HSE06 hybrid DFT predicts that AgAt6Au2Li3 (P31m) has a LiAgAt2–LiAuAt2 mixing energy (P3m1 endmembers as reference) of 1.370 meV/atom.